Computed values

We ran r2SCAN on the Si3≡C• center with its central C replaced by P near the polar-face 4H-SiC/SiO2 interface (1.0 Å into the 4H-SiC from interface 2, the C face, (000-1), of 4H-SiC against SiO2) (remark: one site in one model; shallow levels aren't counted) and found that its stable charge across the gap of 4H-SiC is 0.00 e.